InGaZnO4 (amorphous), O atom (of a hydroxyl; neighbours Ga at 1.95 Å (which has 4 O), Ga at 1.95 Å (5 O); H at 0.976 Å; 0.98 Å from the defect) at interstitial H (charge -1; as a hydroxyl; nearest metals Ga at 2.4 Å, Ga at 2.5 Å, Zn at 2.8 Å, Ga at 2.9 Å and Ga at 3.1 Å) | HSE06 on r²SCAN geometries (remark: such values missed their lab check; a learned potential made the glass; metals trap two of the electrons, and in HSE06 such forms are almost never as stable as charge +1) | quadrupole coupling C_Q of ¹⁷O: 6.73 MHz | field-gradient asymmetry η: 0.67